{"compound": "SnSSe", "system": "two-dimensional structure", "method": "revPBE", "remark": "doubtful", "ionization energy [eV]": 6.0}
{"compound": "ordered InSe0.5S0.5", "system": "two-dimensional structure, biaxial strain ε∥ = -1.2%", "method": "HSE06@PBE", "remark": "doubtful", "ionization energy [eV]": 6.8}